Ba2Pd3 [Immm] by DFT (PBEsol) (remark: without LO-TO splitting) => top zone-centre optical mode 167 cm^-1
AsMo6Si [Pm-3] by HSE06 hybrid DFT => calculated bandgap energy 0.00 eV
OSrTeZn [Cmc2_1] by HSE06 hybrid DFT => calculated bandgap energy 2.75 eV
ZrTiPdPtSi2 [I212121] by Hartree-Fock => V/N 18.3 A^3/atom
GeSSe [I2_12_12_1] by DFT-LDA (remark: doubtful: it relaxed to a cell whose proportions differ from the given one's by over 8%) => me* 0.40 m_e
InPt2SrTi [I-4m2] by PET-MAD-S 1.6 (machine-learned potential) => GH 29.38 GPa, Hill-averaged Young's modulus 79.86 GPa, single-crystal elastic constant C11 119.1 GPa, single-crystal elastic constant C12 75.18 GPa, single-crystal elastic constant C13 79.48 GPa, single-crystal elastic constant C33 153.2 GPa
lithium stannate [Cmmm], uniaxial ε_[100] = +2.4%, ε⊥ = 0 by DFT (PBEsol) => lowest Γ-point phonon frequency excluding acoustic modes (imaginary reported as negative) 218.1 cm^-1
CsHKP [P3m1] by BEEF-vdW => lowest Γ-point phonon frequency excluding acoustic modes (imaginary reported as negative) 63.17 cm^-1
Ba2Ge2RhRu [P-4m2], [100] axis strained uniaxially by +1% by HSE06 hybrid DFT => V/N 29.2 A^3/atom
Co6GaV3Zn2 [Immm] by PBEsol+DMFT => largest persistent d-electron local moment in the paramagnet 0.485 Bohr magnetons, largest equal-time local magnetic moment of any d shell 1.851 Bohr magnetons, quasiparticle mass renormalisation 1.788
hexagonal tungsten trioxide [P6/mmm] by r2SCAN meta-GGA => E_form -2.27 eV/atom; vs expt.: WO3 (yellow, P21/c): formation enthalpy = -840 kJ/mol, or -2.18 eV/atom (298 K)
AsGaIn3Sb3 [R3m] by HSE06 hybrid DFT => V/N 31.9 A^3/atom
Ge3SiSr [I4mm] by r2SCAN meta-GGA => density of states within about 0.2 eV of the Fermi energy 0.360 states/eV per atom, direction-averaged Drude plasma frequency 6.783 eV, Drude ħω_p (ab-plane component) 8.136 eV, Drude plasma frequency for light polarized along c 2.379 eV, ρ × λ (directional average) 11.87 10⁻¹⁶ Ω m², (ρλ)_ab 8.499 10⁻¹⁶ Ω m²
AlGaN2 [P3m1], ε_biax = +2.4% in the (10-10) plane, all other strains zero by DFT (PBEsol) => energy relative to the unstrained structure 16.73 meV/atom, average in-plane stress (tensile positive) 10.24 GPa
In2Pt [I4/mcm] by DFT (PBEsol) => E_form -0.41 eV/atom
F6ScTl [R-3], uniaxial ε_[0001] = +3.6%, ε⊥ = 0 by DFT (PBEsol) => energy relative to the unstrained structure 3.123 meV/atom, uniaxial tensile stress (negative in compression) 1.733 GPa